[hybrid DFT (HSE06)] interstitial H near the interface of SiO2 on Si(001) under 1.5% biaxial tension, 5.5 Å from interface 1 in a-SiO2, bonded to 1 O for q = +1 and to 1 Si for q = -1 (remark: one site in one model; this method missed its lab check): transition level above valence band of Si (+1/-1) = 0.80 eV, transition level below conduction band of Si (+1/-1) = 0.08 eV, transition level above valence band of amorphous SiO2 (+1/-1) = 4.67 eV, transition level below conduction band of amorphous SiO2 (+1/-1) = 2.80 eV
[TASK] an N dangling bond (backed by two Si) near the interface of Si3N4 on Si(111), 0.8 Å into the amorphous Si3N4 from interface 1 (remark: one site in one model; one charge is only metastable; a nearby site is lower; a lower state of another sort isn't counted; the same calculation in HSE06 missed its lab check): transition level above valence band of Si (+1/0) = -1.86 eV
[hybrid DFT (HSE06)] a Si dangling bond (backed by two Si and one O) near the interface of HfO2/SiO2 on Si(001), 0.6 Å into the Si from interface 1, the upper (001) face of Si against SiO2 (remark: one site in one model; this method failed its lab check): transition level above valence band of Si (+1/0) = 0.40 eV, transition level below conduction band of Si (+1/0) = 0.72 eV, transition level above valence band of amorphous SiO2 (+1/0) = 4.36 eV, transition level below conduction band of amorphous SiO2 (+1/0) = 3.11 eV, transition level above valence band of amorphous HfO2 (+1/0) = 3.60 eV, transition level below conduction band of amorphous HfO2 (+1/0) = 1.95 eV
[hybrid DFT (HSE06)] V_N near the Si4O5N2/Si(001) interface, 1.9 Å from interface 2 in a-Si4O5N2, coordinated by 3 Si (remark: one site in one model; one charge is only metastable; a lower state of another sort isn't counted; this method missed its lab check): transition level above valence band of Si (0/-1) = 1.44 eV, transition level below conduction band of Si (0/-1) = -0.31 eV, transition level above valence band of amorphous Si4O5N2 (0/-1) = 3.71 eV, transition level below conduction band of amorphous Si4O5N2 (0/-1) = 2.29 eV
[HISS] an O vacancy near the interface of HfO2 on Si(001), 3.2 Å into the amorphous HfO2 from interface 2, the lower (001) face of Si against HfO2, at a site bonded to 3 Hf (remark: one site in one model; the same calculation in HSE06 missed its lab check): transition level above valence band of Si (+1/0) = 1.26 eV
[hybrid DFT (HSE06)] a Si vacancy near the interface of pseudomorphic Si0.75Ge0.25 on Si(001), 0.7 Å into the Si0.75Ge0.25 from interface 1, at a site bonded to 1 Ge + 3 Si (remark: one site in one model; one charge is only metastable; this method missed its lab check): transition level above valence band of Si (+1/0) = 0.13 eV, transition level below conduction band of Si (+1/0) = 1.00 eV